Simulation summary

clean Si<sub>0.5</sub>Ge<sub>0.5</sub>(100)-p(2×2) with asymmetric dimers after uptake of 3.3 Cl/nm², 1.23 nm² surface cell
functional: r2SCAN+rVV10
remark: one random arrangement of the alloy
mean Bader charge of added Cl bonded to 1 Si: -0.78 e
⟨d(Cl–Si)⟩ for added Cl bonded to 1 Si: 2.078 Å